Calculated properties

LDA predicts that alpha-SnO (P4/nmm, no. 129) (remark: doubtful: it includes the strain energy of another functional's geometry) has a relative energy vs. the Pmn21 polymorph of -105.8 meV per atom. PBE gives pyrite-type HInO2 (P213 starting geometry) (remark: doubtful: it includes the strain energy of another functional's geometry) a relative energy vs. the Pmn21 polymorph of 39.80 meV per atom. PBE predicts that CuAu-ordered Ga0.5Al0.5N (P-4m2, no. 115) has a relative energy vs. the Pmn21 polymorph of 8.42 meV per atom. LAK predicts that AgGaS2 (P-4m2, no. 115) (remark: doubtful: it includes the strain energy of another functional's geometry) has a relative energy vs. the Pmn21 polymorph of -83.06 meV per atom. MACE-MPA-0 (machine-learned potential) predicts that TiNbO4 (I-4m2, no. 119) has a relative energy vs. the Pmn21 polymorph of -17.16 meV per atom. PBE+D3(BJ) gives ordered ZnS0.5Se0.5 (R3m, no. 160) a relative energy vs. the Pmn21 polymorph of -0.98 meV per atom. LDA predicts that kesterite Ag2ZnSnS4 has a relative energy vs. the Pmn21 polymorph of -13.34 meV per atom. r2SCAN gives CdMnTe2 (P4/mmm, no. 123) (remark: not the ground state; doubtful: it includes the strain energy of another functional's geometry) a relative energy vs. the Pmn21 polymorph of 132.0 meV per atom. PBEsol gives InAlN2 (P-4m2) a relative energy vs. the Pmn21 polymorph of 3.97 meV per atom. LDA predicts that ordered Cd0.5Hg0.5Se (P-4m2, no. 115) has a relative energy vs. the Pmn21 polymorph of 0.70 meV per atom. PBEsol+U+SOC predicts that Cu2ZnSnS4 (I-42m, no. 121) (remark: doubtful: it includes the strain energy of another functional's geometry) has a relative energy vs. the Pmn21 polymorph of -4.59 meV per atom.